Calculated properties

We ran r²SCAN+rVV10 on the etch step *OH + *OH → *O + H2O(g) (H2O forming from OH and a neighbouring OH; once the site has reacted with 2 HCl) on bare rutile-phase TiO2(110) slab (1.15 nm² cell) (remark: sensitive to the slab's thickness) and found that its O-H distance at the transition state (a bond that the reaction forms) is 1.26 Å, its O-H distance at the transition state (a bond that the reaction breaks) is 1.23 Å, its O-Ti distance at the transition state (a bond that the reaction breaks, shorter of two) is 2.10 Å, its O-Ti distance at the transition state (a bond that the reaction breaks, longer of two) is 2.64 Å and its lower bound on the transition state's imaginary frequency is 1323 cm-1.

When the etch step *OH + *OH → *O + H2O(g) (H2O forming from OH and a neighbouring OH; once the site has reacted with 2 HCl) on amorphous Al2O3 with no adsorbates or capping groups (at a site with one O that starts bonded to H at 0.97, Al at 1.85, Al at 1.88 and Al at 2.40 Å, whose 0.97 Å bond breaks, 1.11 nm² cell) is calculated with r²SCAN+rVV10 (remark: one patch of a glass that a learned potential made), the O-H distance at the transition state (a bond that the reaction forms) is 0.98 Å, the O-H distance at the transition state (a bond that the reaction breaks) is 2.20 Å, the O-Al distance at the transition state (a bond that the reaction breaks, shorter of two) is 1.93 Å and the O-Al distance at the transition state (a bond that the reaction breaks, longer of two) is 2.75 Å.